crystal, symmetry, method, C11 [GPa], C12 [GPa], C13 [GPa], C22 [GPa], C23 [GPa], C33 [GPa]
Ti-Au-Al compound Ti6AuAl5, "P2/m, #10", r2SCAN, 254, 70.2, 46.0, 228, 59.1, 263